First-principles data

[B3LYP] cubic GaB3N4 (P-43m): volume = 7 Å³/atom
[HSE03] AlB2P3 (P3m1) (remark: doubtful): computed band gap = 0.3 eV